Simulation summary

According to r²SCAN+rVV10, Cd4Te3Se (space group I-42m) has a mean atomic volume of 33 Å³/atom.